Relaxed structures from a DFT study of Te on Sb's site at the Sb core of the 90° Shockley partial in GaSb (F-43m)

They can include metastable forms and reference structures, such as a clean host or a free molecule. Learned potentials proposed many of the starting structures, and made any amorphous part.

The defect in the dipole's cell (Ga288Sb287Te), relaxed in r2SCAN:
576
Lattice="21.2393 -21.3152 0.0118 23.7565 21.3152 -0.032 0 0 17.3492" pbc="T T T"
Sb 22.121 -18.211 0.019
Ga 24.596 -17.317 0.014
Sb 24.481 -14.662 0.006
Sb 16.983 -14.627 0.012
Ga 19.488 -13.746 0.012
Sb 11.883 -11.1 0.016
Sb 19.442 -11.083 0.006
Ga 21.949 -10.207 -0.001
Sb 21.97 -7.547 -0.002
Ga 31.864 -6.784 0
Ga 9.303 -6.627 0.015
Sb 9.211 -3.96 0.018
Sb 39.154 -4.028 0.028
Ga 4.147 -3.11 0.02
Sb 20 -0.455 -0.01
Sb 41.283 -0.45 0.024
Ga 1.235 0.446 0.042
Ga 38.751 0.458 0.035
Sb 30.524 3.009 -0.014
Sb 22.861 3.107 -0.014
Sb 38.358 3.111 0.007
Sb 15.523 3.235 -0.007
Ga 33.166 3.812 0.044
Ga 25.392 4.002 -0.017
Ga 40.858 4.026 -0.009
Ga 18 4.063 -0.009
Sb 33.128 6.534 0.016
Sb 18.07 6.697 -0.006
Sb 25.511 6.661 -0.012
Ga 28.04 7.528 -0.008
Ga 35.64 7.518 -0.005
Ga 20.555 7.574 -0.013
Sb 20.573 10.222 -0.007
Sb 28.072 10.195 -0.008
Ga 15.602 11.066 0.008
Ga 23.063 11.111 -0.013
Ga 30.591 11.078 0.005
Sb 15.562 13.706 0.039
Sb 23.019 13.768 -0.01
Sb 30.558 13.752 -0.007
Ga 18.022 14.634 0.004
Ga 25.515 14.65 -0.013
Sb 25.405 17.31 -0.014
Ga 20.371 18.205 0.003
Ga 34.335 -3.156 0.076
Sb 33.831 -0.577 0.13
Sb 3.776 -0.452 0.102
Ga 8.598 0.428 0.08
Ga 14.945 0.677 0.331
Ga 12.657 0.663 1.336
Sb 13.222 -3.862 2.002
Sb 11.881 3.155 2.021
Sb 28.191 -14.625 2.149
Sb 30.626 -11.1 2.134
Ga 28.172 -6.72 2.148
Ga 13.168 -6.552 2.093
Sb 28.209 -4.074 2.145
Ga 30.697 -3.287 2.134
Ga 15.849 -3.045 2.136
Te 31.092 -0.642 2.13
Ga 26.228 0.462 2.098
Sb 26.647 3.1 2.142
Ga 29.234 3.94 2.14
Ga 7.036 4.052 2.121
Ga 14.293 4.149 2.126
Ga 9.421 7.588 2.093
Sb 18.39 -18.185 2.19
Ga 20.879 -17.295 2.188
Sb 20.751 -14.641 2.179
Ga 23.242 -13.763 2.172
Ga 15.704 -13.742 2.185
Sb 15.672 -11.069 2.17
Sb 23.188 -11.109 2.167
Ga 33.129 -10.284 2.151
Ga 10.625 -10.171 2.19
Ga 18.189 -10.184 2.178
Ga 25.675 -10.223 2.165
Sb 33.107 -7.661 2.15
Sb 25.681 -7.576 2.161
Sb 10.632 -7.471 2.178
Sb 18.212 -7.517 2.182
Ga 35.559 -6.723 2.214
Ga 20.737 -6.649 2.171
Sb 5.454 -3.976 2.197
Sb 20.853 -3.987 2.177
Ga 23.378 -3.092 2.158
Ga 37.922 -3.125 2.203
Ga 7.962 -3.027 2.23
Sb 37.534 -0.48 2.221
Sb 16.405 -0.428 2.236
Sb 23.69 -0.44 2.153
Ga 18.895 0.452 2.191
Ga 42.525 0.479 2.157
Sb 34.542 2.99 2.229
Sb 4.598 3.098 2.173
Sb 19.153 3.108 2.162
Ga 21.65 4.006 2.157
Ga 37.046 3.983 2.182
Sb 29.313 6.618 2.15
Sb 21.768 6.663 2.156
Sb 36.949 6.652 2.163
Sb 14.355 6.759 2.159
Ga 31.866 7.465 2.182
Ga 16.848 7.573 2.162
Ga 24.27 7.559 2.155
Sb 16.849 10.208 2.171
Sb 24.308 10.22 2.158
Sb 31.879 10.171 2.168
Ga 19.327 11.102 2.16
Ga 26.817 11.105 2.157
Sb 19.28 13.751 2.162
Sb 26.788 13.771 2.159
Ga 21.758 14.645 2.159
Ga 29.298 14.671 2.164
Sb 21.642 17.299 2.156
Ga 24.117 18.193 2.152
Sb 23.784 20.854 2.163
Sb 35.494 -4.083 2.251
Ga 34.934 0.33 2.341
Ga 5.083 0.453 2.254
Sb 7.674 -0.363 2.416
Sb 12.667 -0.379 3.868
Ga 12.071 -2.976 4.224
Ga 10.678 4.104 4.221
Sb 10.659 6.734 4.246
Sb 24.482 -14.657 4.343
Ga 26.961 -13.77 4.333
Ga 19.499 -13.746 4.349
Sb 19.451 -11.087 4.341
Sb 26.905 -11.124 4.329
Ga 29.388 -10.254 4.311
Ga 14.393 -10.157 4.33
Ga 21.956 -10.21 4.337
Sb 21.979 -7.552 4.334
Sb 29.376 -7.622 4.316
Sb 14.404 -7.463 4.302
Ga 31.874 -6.834 4.313
Ga 24.479 -6.661 4.33
Ga 16.95 -6.605 4.35
Sb 31.878 -4.218 4.302
Sb 24.584 -4.006 4.326
Sb 39.195 -4.036 4.339
Ga 19.607 -3.081 4.342
Ga 27.087 -3.124 4.325
Sb 27.352 -0.474 4.286
Sb 41.358 -0.444 4.328
Ga 29.85 0.383 4.257
Ga 1.248 0.457 4.343
Ga 38.852 0.485 4.276
Sb 30.49 2.995 4.298
Sb 15.442 3.104 4.27
Sb 22.872 3.11 4.324
Sb 38.379 3.12 4.343
Sb 8.209 3.223 4.323
Ga 17.928 3.991 4.324
Ga 25.404 4.004 4.31
Ga 40.876 4.031 4.332
Sb 18.039 6.647 4.327
Sb 25.524 6.669 4.317
Ga 20.529 7.541 4.323
Ga 28.054 7.546 4.31
Ga 35.639 7.504 4.334
Ga 13.134 7.6 4.328
Sb 13.121 10.223 4.329
Sb 20.559 10.196 4.323
Sb 28.095 10.222 4.319
Ga 15.611 11.076 4.336
Ga 23.049 11.094 4.326
Ga 30.621 11.124 4.323
Sb 15.579 13.711 4.349
Sb 23.008 13.752 4.327
Sb 30.622 13.818 4.323
Ga 18.042 14.63 4.331
Ga 25.502 14.637 4.325
Sb 25.383 17.295 4.324
Ga 20.405 18.206 4.326
Sb 22.13 -18.203 4.358
Ga 24.607 -17.308 4.354
Sb 16.996 -14.627 4.35
Sb 11.882 -11.109 4.355
Ga 9.386 -6.506 4.355
Sb 17.035 -3.932 4.359
Sb 9.408 -3.794 4.359
Ga 4.114 -3.123 4.354
Sb 3.759 -0.461 4.358
Sb 19.967 -0.433 4.418
Ga 15.151 0.432 4.386
Ga 22.51 0.461 4.357
Ga 33.157 3.781 4.384
Sb 33.124 6.513 4.36
Ga 34.293 -3.241 4.458
Ga 8.788 0.656 4.687
Sb 33.91 -0.636 4.786
Ga 11.071 0.648 5.694
Sb 31.253 -0.636 6.227
Ga 30.766 -3.223 6.45
Sb 37.749 -0.479 6.45
Sb 11.827 3.137 6.369
Ga 29.214 3.963 6.445
Ga 9.431 7.574 6.435
Sb 18.387 -18.194 6.537
Ga 20.877 -17.3 6.533
Sb 20.752 -14.643 6.522
Sb 28.19 -14.615 6.518
Ga 23.245 -13.762 6.516
Ga 15.708 -13.742 6.513
Sb 15.673 -11.07 6.495
Sb 23.194 -11.104 6.508
Sb 30.632 -11.104 6.476
Ga 10.623 -10.173 6.519
Ga 18.192 -10.194 6.507
Ga 25.684 -10.213 6.495
Ga 33.118 -10.244 6.505
Sb 25.699 -7.562 6.497
Sb 33.108 -7.618 6.506
Sb 10.629 -7.476 6.522
Sb 18.221 -7.531 6.5
Ga 35.593 -6.773 6.543
Ga 20.743 -6.656 6.501
Ga 28.195 -6.697 6.486
Ga 13.162 -6.554 6.491
Sb 28.272 -4.05 6.486
Sb 5.426 -4.011 6.512
Sb 20.863 -3.997 6.496
Sb 13.209 -3.861 6.48
Ga 7.921 -3.054 6.508
Ga 23.387 -3.1 6.496
Ga 37.966 -3.146 6.501
Sb 23.734 -0.451 6.502
Ga 26.243 0.474 6.478
Ga 42.565 0.47 6.493
Sb 4.598 3.112 6.514
Sb 19.128 3.099 6.499
Sb 26.64 3.112 6.478
Ga 14.311 4.006 6.456
Ga 21.641 3.994 6.489
Ga 37.059 3.981 6.524
Ga 7.047 4.064 6.52
Sb 29.302 6.635 6.477
Sb 14.335 6.656 6.475
Sb 21.762 6.656 6.492
Sb 36.958 6.651 6.503
Ga 16.818 7.542 6.491
Ga 24.269 7.545 6.486
Ga 31.846 7.498 6.494
Sb 16.837 10.188 6.501
Sb 24.303 10.207 6.492
Sb 31.87 10.192 6.493
Ga 19.323 11.076 6.491
Ga 26.813 11.086 6.489
Sb 19.288 13.724 6.487
Sb 26.776 13.75 6.491
Ga 21.761 14.642 6.497
Ga 29.283 14.642 6.486
Sb 21.653 17.299 6.496
Ga 24.129 18.2 6.5
Sb 23.848 20.869 6.508
Sb 35.558 -4.146 6.575
Ga 15.801 -3.003 6.551
Sb 7.336 -0.437 6.615
Ga 4.856 0.449 6.565
Ga 18.665 0.459 6.579
Sb 34.553 3.006 6.598
Sb 16.065 -0.343 6.734
Ga 35.266 0.412 6.799
Sb 11.064 -0.413 8.205
Ga 30.113 0.437 8.495
Ga 29.412 -10.208 8.644
Sb 14.438 -7.514 8.637
Ga 27.117 -3.097 8.649
Ga 11.707 -3.007 8.552
Sb 27.529 -0.457 8.576
Ga 38.9 0.423 8.619
Sb 30.485 3.075 8.613
Ga 10.691 4.085 8.554
Sb 10.65 6.712 8.602
Ga 13.135 7.558 8.638
Sb 13.124 10.186 8.642
Sb 22.133 -18.207 8.703
Ga 24.606 -17.308 8.694
Sb 24.494 -14.651 8.684
Sb 16.977 -14.636 8.689
Ga 19.485 -13.748 8.689
Ga 26.959 -13.718 8.674
Sb 11.881 -11.1 8.691
Sb 19.443 -11.085 8.682
Sb 26.92 -11.076 8.667
Ga 14.402 -10.194 8.667
Ga 21.951 -10.204 8.676
Sb 29.424 -7.564 8.655
Sb 21.978 -7.543 8.674
Ga 24.485 -6.655 8.666
Ga 31.916 -6.702 8.669
Ga 9.3 -6.625 8.689
Ga 16.974 -6.643 8.671
Sb 31.961 -4.054 8.66
Sb 39.199 -4.089 8.652
Sb 9.207 -3.959 8.694
Sb 17.095 -3.981 8.665
Sb 24.604 -3.994 8.663
Ga 4.148 -3.114 8.7
Ga 19.644 -3.102 8.669
Sb 20.007 -0.454 8.669
Sb 41.394 -0.462 8.665
Ga 1.262 0.451 8.745
Ga 22.523 0.463 8.653
Sb 8.271 3.106 8.659
Sb 22.866 3.11 8.659
Sb 38.361 3.058 8.688
Sb 15.524 3.234 8.667
Ga 33.093 3.89 8.69
Ga 25.4 4.003 8.652
Ga 40.853 4.019 8.677
Ga 17.999 4.068 8.665
Sb 33.109 6.585 8.668
Sb 18.068 6.703 8.664
Sb 25.512 6.662 8.659
Ga 28.043 7.522 8.655
Ga 35.634 7.518 8.663
Ga 20.555 7.576 8.662
Sb 20.572 10.224 8.667
Sb 28.071 10.191 8.661
Ga 15.609 11.053 8.675
Ga 23.065 11.107 8.663
Ga 30.59 11.076 8.666
Sb 15.578 13.687 8.703
Sb 23.02 13.763 8.667
Sb 30.556 13.751 8.663
Ga 18.049 14.587 8.655
Ga 25.517 14.645 8.666
Sb 25.407 17.305 8.668
Ga 20.4 18.186 8.666
Ga 34.463 -3.266 8.804
Sb 3.792 -0.454 8.792
Ga 8.594 0.427 8.758
Ga 14.943 0.677 9.007
Sb 34.989 -0.688 9.26
Ga 12.656 0.663 10.011
Sb 37.577 -0.649 10.639
Sb 13.221 -3.86 10.675
Sb 11.881 3.154 10.695
Sb 28.192 -14.625 10.824
Ga 23.245 -13.756 10.847
Sb 15.649 -11.106 10.844
Sb 23.198 -11.099 10.84
Sb 30.625 -11.101 10.809
Ga 33.124 -10.287 10.82
Ga 25.687 -10.203 10.838
Sb 33.106 -7.663 10.821
Sb 25.709 -7.551 10.833
Ga 20.732 -6.655 10.844
Ga 28.203 -6.671 10.82
Ga 13.168 -6.55 10.767
Sb 20.858 -3.991 10.848
Sb 28.298 -4.016 10.817
Ga 37.992 -3.26 10.839
Ga 30.796 -3.155 10.833
Ga 23.386 -3.091 10.829
Ga 15.848 -3.042 10.811
Sb 31.072 -0.497 10.754
Sb 23.729 -0.442 10.819
Ga 26.288 0.456 10.769
Sb 19.157 3.113 10.835
Sb 26.649 3.102 10.814
Ga 29.226 3.947 10.822
Ga 36.936 3.852 10.836
Ga 21.657 4.009 10.834
Ga 7.038 4.052 10.797
Ga 14.293 4.148 10.799
Sb 29.309 6.625 10.824
Sb 36.888 6.565 10.828
Sb 21.769 6.667 10.834
Sb 14.356 6.758 10.832
Ga 9.42 7.587 10.767
Ga 16.849 7.571 10.837
Ga 24.275 7.556 10.832
Sb 16.85 10.204 10.847
Sb 24.308 10.217 10.836
Sb 31.873 10.189 10.838
Ga 19.328 11.097 10.839
Ga 26.82 11.095 10.835
Sb 19.28 13.744 10.844
Sb 26.788 13.763 10.839
Ga 21.758 14.638 10.838
Ga 29.298 14.663 10.841
Sb 21.641 17.291 10.837
Ga 24.115 18.189 10.833
Sb 18.394 -18.194 10.866
Ga 20.882 -17.294 10.867
Sb 20.753 -14.641 10.854
Ga 15.657 -13.796 10.855
Ga 10.623 -10.166 10.862
Ga 18.171 -10.207 10.852
Sb 10.631 -7.468 10.852
Sb 18.205 -7.532 10.856
Ga 35.585 -6.827 10.914
Sb 5.453 -3.983 10.877
Ga 7.959 -3.029 10.908
Sb 16.407 -0.426 10.91
Ga 5.085 0.452 10.944
Ga 18.897 0.457 10.865
Ga 42.514 0.468 10.852
Sb 34.29 2.999 10.914
Sb 4.602 3.097 10.851
Ga 31.852 7.493 10.853
Sb 23.778 20.85 10.854
Sb 35.559 -4.206 10.984
Sb 7.674 -0.365 11.098
Ga 33.534 0.429 11.145
Sb 12.668 -0.379 12.542
Ga 12.072 -2.975 12.898
Sb 15.443 3.105 12.944
Ga 10.678 4.101 12.895
Sb 10.658 6.729 12.919
Sb 22.132 -18.207 13.034
Ga 24.608 -17.309 13.029
Sb 16.97 -14.653 13.019
Sb 24.481 -14.658 13.016
Ga 19.48 -13.762 13.018
Ga 26.96 -13.77 13.007
Sb 11.882 -11.108 13.023
Sb 19.442 -11.1 13.013
Sb 26.903 -11.124 13.002
Ga 29.385 -10.253 12.983
Ga 14.391 -10.158 13.001
Ga 21.949 -10.216 13.008
Sb 21.979 -7.556 13.004
Sb 29.373 -7.62 12.988
Sb 14.405 -7.464 12.974
Ga 31.871 -6.839 12.987
Ga 24.48 -6.658 12.997
Ga 16.95 -6.606 13.021
Ga 9.386 -6.508 13.031
Sb 31.878 -4.223 12.981
Sb 39.188 -4.055 13.048
Sb 24.599 -4.001 12.991
Sb 17.037 -3.932 13.03
Sb 9.409 -3.796 13.034
Ga 4.109 -3.126 13.033
Ga 19.609 -3.08 13.01
Ga 27.103 -3.108 12.982
Sb 3.744 -0.465 13.042
Sb 27.404 -0.458 12.976
Sb 41.214 -0.462 12.954
Ga 1.227 0.45 13.036
Ga 29.921 0.403 12.954
Ga 38.632 0.443 12.951
Ga 22.529 0.458 13.021
Sb 30.454 3.035 13.016
Sb 22.88 3.108 12.999
Sb 38.32 3.094 12.997
Sb 8.21 3.22 12.998
Ga 17.929 3.993 12.998
Ga 25.415 3.998 12.993
Ga 40.841 4.001 12.988
Sb 18.04 6.648 13.004
Sb 25.528 6.663 12.996
Ga 20.528 7.546 13.002
Ga 28.061 7.532 13.001
Ga 35.633 7.507 13.003
Ga 13.132 7.596 12.999
Sb 13.117 10.216 12.999
Sb 20.555 10.202 13.008
Sb 28.098 10.211 13.001
Ga 15.615 11.042 13.026
Ga 23.047 11.094 13.005
Ga 30.621 11.12 13.008
Sb 23.002 13.753 13.01
Sb 30.623 13.814 13.002
Ga 18.037 14.613 13.021
Ga 25.498 14.634 13.004
Sb 25.376 17.293 13.005
Ga 20.389 18.201 13.002
Ga 34.3 -3.28 13.128
Sb 19.979 -0.432 13.085
Ga 15.152 0.433 13.059
Ga 33.067 3.895 13.092
Sb 33.099 6.587 13.052
Sb 15.586 13.667 13.063
Ga 8.793 0.654 13.365
Sb 33.844 -0.687 13.54
Ga 11.075 0.648 14.369
Sb 31.214 -0.68 14.999
Sb 11.828 3.138 15.044
Sb 30.626 -11.113 15.148
Ga 30.74 -3.278 15.142
Ga 14.312 4.007 15.13
Sb 14.334 6.657 15.15
Ga 9.428 7.568 15.106
Sb 18.365 -18.2 15.196
Ga 20.862 -17.31 15.196
Sb 20.74 -14.652 15.191
Sb 28.187 -14.62 15.191
Ga 23.235 -13.771 15.186
Ga 15.708 -13.739 15.186
Sb 15.674 -11.068 15.166
Sb 23.185 -11.113 15.18
Ga 33.114 -10.259 15.176
Ga 10.625 -10.175 15.194
Ga 18.192 -10.194 15.179
Ga 25.674 -10.223 15.167
Sb 25.685 -7.572 15.167
Sb 33.091 -7.638 15.181
Sb 10.632 -7.477 15.195
Sb 18.222 -7.531 15.171
Ga 35.569 -6.776 15.228
Ga 20.743 -6.656 15.17
Ga 28.177 -6.709 15.157
Ga 13.164 -6.553 15.163
Sb 28.244 -4.063 15.155
Sb 5.428 -4.013 15.187
Sb 20.862 -3.997 15.163
Sb 13.211 -3.861 15.152
Ga 37.918 -3.16 15.202
Ga 7.923 -3.056 15.182
Ga 23.386 -3.101 15.158
Ga 15.803 -3.003 15.222
Sb 23.737 -0.453 15.175
Sb 37.63 -0.501 15.194
Ga 4.859 0.448 15.236
Ga 18.668 0.457 15.246
Ga 26.247 0.467 15.153
Ga 42.431 0.451 15.16
Sb 34.542 3.038 15.218
Sb 4.598 3.109 15.188
Sb 19.129 3.098 15.171
Sb 26.642 3.106 15.172
Ga 29.218 3.95 15.188
Ga 21.642 3.991 15.161
Ga 37.04 4 15.189
Ga 7.046 4.062 15.193
Sb 29.305 6.626 15.182
Sb 21.763 6.654 15.167
Sb 36.956 6.665 15.172
Ga 16.82 7.535 15.174
Ga 24.27 7.543 15.163
Ga 31.844 7.505 15.215
Sb 16.839 10.178 15.194
Sb 24.304 10.205 15.168
Sb 31.87 10.196 15.187
Ga 19.317 11.087 15.179
Ga 26.814 11.084 15.167
Sb 19.273 13.74 15.19
Sb 26.777 13.749 15.167
Ga 29.284 14.64 15.164
Ga 21.748 14.652 15.177
Sb 21.632 17.312 15.182
Ga 24.111 18.204 15.175
Sb 23.761 20.865 15.173
Sb 35.512 -4.149 15.282
Sb 7.338 -0.439 15.289
Sb 16.067 -0.343 15.405
Ga 35.186 0.449 15.49
Sb 11.068 -0.414 16.879
Ga 11.71 -3.008 17.225
Ga 30.036 0.366 17.227
Ga 10.692 4.086 17.229
Ga 26.947 -13.736 17.346
Sb 26.899 -11.1 17.341
Ga 14.405 -10.191 17.339
Ga 29.389 -10.245 17.316
Sb 29.377 -7.612 17.327
Sb 14.439 -7.512 17.31
Ga 24.475 -6.664 17.339
Ga 16.977 -6.642 17.343
Sb 31.91 -4.166 17.329
Sb 17.096 -3.98 17.337
Sb 24.577 -4.005 17.335
Ga 19.645 -3.104 17.34
Ga 27.08 -3.117 17.316
Sb 27.465 -0.477 17.287
Ga 22.513 0.46 17.32
Sb 8.272 3.106 17.332
Sb 10.649 6.713 17.276
Ga 13.135 7.559 17.313
Sb 13.121 10.187 17.319
